- MgSiS4 (C2/m): r2SCAN formation energy -0.87 eV/atom